Calculated properties

mBJ predicts that orthorhombic ZnGa2Se2S2 [Cmm2] (1/1 superlattice) has an electron effective mass of 0.26 mₑ.

r2SCAN predicts that orthorhombic CuAgP2N4 [P2221] (2/2 superlattice) has an electron effective mass of 0.46 mₑ.

LDA predicts that orthorhombic RbTlF2 [Pmmn] (2/2 superlattice) (remark: doubtful) has an electron effective mass of 0.55 mₑ.

rev-vdW-DF2 predicts that monoclinic AgPO2 [Pm] (remark: doubtful) has an electron effective mass of 0.68 mₑ.

PBEsol+D3(BJ) predicts that monoclinic In2SeS [P2/m] (1/1 superlattice) has an electron effective mass of 0.28 mₑ.

r2SCAN predicts that delafossite AgAlO2 [R-3m] has an electron effective mass of 0.52 mₑ.

PBEsol gives monoclinic KInS2 [C2] an electron effective mass of 0.36 mₑ.

PBEsol gives orthorhombic MgAsP [C222] (2/2 superlattice) an electron effective mass of 0.16 mₑ.

LDA predicts that tetragonal CdSiN2 [I-42d] has an electron effective mass of 0.33 mₑ.

HSE06 predicts that monoclinic Na4SiGeO6 [Cm] (1/1 superlattice) has an electron effective mass of 0.46 mₑ.

PBEsol gives Ba2Mg2BiSbH2 [P4mm] (1 + 1 superlattice) an electron effective mass of 0.31 mₑ.

PBEsol gives RbKCu2C4 [Pmmm] (2 + 2 superlattice) an electron effective mass of 0.40 mₑ.

HSE06 gives trigonal ScAgCdP2 [P3m1] an electron effective mass of 0.59 mₑ.

r2SCAN predicts that rhombohedral Ca2SiGeO6 [R-3m] (2/2 superlattice) has an electron effective mass of 0.32 mₑ.

PBEsol predicts that monoclinic Rh2BiSbS2 [P21] (2/2 superlattice) has an electron effective mass of 0.34 mₑ.

WC predicts that orthorhombic Tl2K2SeS [Pmc21] (1/1 superlattice) has an electron effective mass of 0.56 mₑ.

LDA gives orthorhombic Ba2LiCuAs2 [Amm2] (2/2 superlattice) (remark: doubtful: the gap is so narrow that the bands may be inverted) an electron effective mass of 0.19 mₑ.

r2SCAN+rVV10 predicts that monoclinic SnSe [P21/m] has an electron effective mass of 0.19 mₑ.

PBEsol gives rhombohedral CsScO2 [R-3m] an electron effective mass of 0.42 mₑ.

r2SCAN gives rhombohedral Cu2InGaO4 [R-3m] (2/2 superlattice) an electron effective mass of 0.52 mₑ.

r2SCAN+rVV10 predicts that orthorhombic Ga2AsP [Pmc21] (1/1 superlattice) (remark: doubtful) has an electron effective mass of 0.26 mₑ.

PBEsol+D3(BJ) gives rhombohedral SrAsH [R3m] an electron effective mass of 0.32 mₑ.

r2SCAN predicts that monoclinic Ga2TeSSe [Cc] (remark: doubtful) has an electron effective mass of 0.59 mₑ.

HSE06 predicts that monoclinic KInSb [C2/m] has an electron effective mass of 0.15 mₑ.

TASK predicts that LaYAl2O6 [P4/mmm] (1 + 1 superlattice) has an electron effective mass of 0.55 mₑ.

LDA+SOC predicts that orthorhombic LaGaSe2 [Pmn21] (remark: doubtful) has an electron effective mass of 0.59 mₑ.

HSE06 predicts that Rb2ZrBr6 [Fm-3m] (remark: doubtful) has an electron effective mass of 1.64 mₑ.

r2SCAN gives rhombohedral Ti2Ru3BiSb [R3m] (2/2 superlattice) an electron effective mass of 0.78 mₑ.

PBEsol gives monoclinic Pb3SeSI2 [Cm] (1/1 superlattice) an electron effective mass of 0.29 mₑ.

r2SCAN gives monoclinic BaSrC4 [C2/m] (2/2 superlattice) an electron effective mass of 0.56 mₑ.

r2SCAN+SOC predicts that tetragonal MgCdAt4 [I-4] (1/1 superlattice) has an electron effective mass of 0.21 mₑ.

r2SCAN gives monoclinic BaCaZrPbO6 [C2/m] (2/2 superlattice) an electron effective mass of 0.50 mₑ.